Simulation summary

## WAlN2 (P3m1)
DFT-PBE results
remark: without LO-TO splitting
highest phonon wavenumber at q = 0 (without LO–TO splitting): 747 1/cm

## CdZn4STe4 (Imm2)
PET-MAD-S 1.6 (machine-learned potential) results
ΔEf: -0.6 eV per atom

## AsO₆PbSb (P312, #149), (112̄0) surface, 10.3 Å film
DFT (LDA) results
remark: doubtful: it includes the strain energy of another functional's geometry
γ_surf: 1.1 J m-2

## HLaS (P4/nmm, #129), (100) surface, 16.3 Å film
DFT-PBE results
CBM depth below vacuum: 3.1 eV